First-principles data

Cs4N6BrCl (space group Cmmm) by HSE => mixing energy relative to Cs2N3Br and Cs2N3Cl in the P4/mbm structure 1.302 meV atom⁻¹